First-principles data

| crystal | symmetry | case | theory | remark | E_opt (vertical), hole photoionization to the valence band from charge 0 [eV] |
|---|---|---|---|---|---|
| monoclinic HfO2 | P21/c, #14 | Hf-site In, net spin 1 μB at charge 0 and 0 μB at charge -1 | r2SCAN meta-GGA | the same atoms are lower as another defect; depends on the cell's size; the host also self-traps holes; such energies were too low in their lab check | 0.41 |